Simulation summary

| Crystal | Space group | System | Theory | Remark | Result | observed |
|---|---|---|---|---|---|---|
| CoCu₂In₂ | P3m1 | at 4 GPa | DFT (PBEsol) | - | unit-cell edge length a 4.092 angstrom; unit-cell parameter c 5.289 angstrom; D_calc 8.998 g/cc; mean nearest-neighbour distance 2.492 angstrom; shortest In nearest-neighbour distance 2.516 angstrom; maximum first-shell In–neighbour separation r_max 3.030 angstrom | - |
| Y2ZnAl | P4/mmm | - | r2SCAN meta-GGA | - | E_f -0.45 eV per atom | - |
| TaRuAs | F4̄3m | - | r2SCAN meta-GGA | - | D_calc 11.31 g/cc; mean nearest-neighbour distance 2.572 angstrom; unit-cell edge length a 5.940 angstrom; average of the 4 shortest interatomic distances from the As site 2.572 angstrom | - |
| Zn₂Al | Cmmm | - | PET-MAD-S 1.6 (machine-learned potential) | - | E_f 0.03 eV per atom | - |
| CaCdO₂ | R3̄m | - | SevenNet-l3i5 (machine-learned potential) | - | K_0 109 GPa | - |
| CaFeRuGe₂ | I4̄m2 | - | HSE06 hybrid DFT | - | lowest optical-branch frequency at the BZ center (negative for an imaginary mode) 125.8 cm⁻¹ | - |
| CsScTe₂ | R3̄m | - | SevenNet-l3i5 (machine-learned potential) | - | VRH shear modulus G 12.30 GPa; Hill-averaged Young's modulus 32.20 GPa; elastic stiffness c11 46.00 GPa; elastic stiffness c12 19.02 GPa; elastic stiffness c13 19.85 GPa; elastic stiffness c33 43.23 GPa | - |
| Mg₅OSe₄ | Immm | - | r2SCAN+D4 | - | relative permittivity ε_r (electronic contribution, averaged over directions) 5.463; static refractive index n(0) averaged over directions 2.337 | - |
| millerite (nickel(II) sulfide) | - | - | DFT (PBEsol) | - | elastic stiffness c33 248.7 GPa; elastic stiffness c44 57.69 GPa; Poisson's ratio (Voigt–Reuss–Hill average) 0.294; longitudinal wave velocity of the polycrystalline aggregate 6.442 km s⁻¹; speed of sound (shear waves, polycrystal) 3.482 km s⁻¹; elastic Debye temperature θ_D 489.6 K | NiS (phase not stated): Debye temperature 287 K (calorimetric, from heat capacity near 40 K, apparently counted per formula unit rather than per atom) |
| GaB₂P₂Sb | P3m1 | at 5 GPa | DFT (PBEsol) | - | lowest optical-branch frequency at the BZ center (negative for an imaginary mode) 81.12 cm⁻¹ | - |
| Hf₂Mo₂C₃N | Pmmm | - | DFT (PBEsol) | - | E_f -0.65 eV per atom | - |
| SbSO | I4/mmm | uniaxial strain ∥ [110]: -1% | r2SCAN meta-GGA | - | near-Fermi-level density of states (DOS, window half-width ≈ 0.2 eV) 0.054 states/eV per atom; E(ε) − E(0) 1.099 meV/atom; uniaxial normal stress (compression negative) -2.024 GPa | - |
| Na₂SbO₃F | I4mm | - | r2SCAN meta-GGA | - | static k value 24.2 | - |
| Ba₂SrZn₃O₆ | C2 | - | r2SCAN+D3(BJ) | - | mean atomic volume 16.0 Å³ per atom | - |
| VP (vanadium phosphide) | I4₁md | constrained to the WP lattice | r2SCAN meta-GGA | without LO-TO splitting | top zone-centre optical mode 363 cm⁻¹ | - |
| In3GaAlP5 | Cm | - | DFT (PBEsol) | - | E_f -0.31 eV per atom | - |
| GeSn₃ | Cmme | - | HSE06 hybrid DFT | - | mean atomic volume 33.8 Å³ per atom | - |
| NbTa₃ | Immm | at 8 GPa | r2SCAN meta-GGA | - | mean atomic volume 17.4 Å³ per atom | - |
| KBaAs | F4̄3m | - | PBEsol+D3(BJ) | - | mean atomic volume 36.5 Å³ per atom | - |
| SbNS₂Cl₆ | Immm | - | DFT-LDA | - | calculated energy band gap 1.59 eV | - |
| In₃GaP₂Sb₂ | C2/m | constrained to the In₃GaAs₂Sb₂ lattice | r2SCAN meta-GGA | - | lowest optical-branch frequency at the BZ center (negative for an imaginary mode) -99.70 cm⁻¹ | - |
| Cu₃Ge (copper germanide) | Pm3̄m | - | HSE06 hybrid DFT | doubtful: the k-mesh, or the interpolation on it, may be too coarse | near-Fermi-level density of states (DOS, window half-width ≈ 0.2 eV) 0.237 states/eV per atom; avg. Fermi velocity v_F 12.83 10⁵ m/s | - |
| Mg₂Pd₃Sb | P3̄m1 | +2.4% biaxial strain parallel to (0001), zero out-of-plane strain | DFT (PBEsol) | doubtful | E(ε) − E(0) 15.04 meV/atom | - |
| Ge₄C | C2/m | - | r2SCAN meta-GGA | - | near-Fermi-level density of states (DOS, window half-width ≈ 0.2 eV) 0.047 states/eV per atom | - |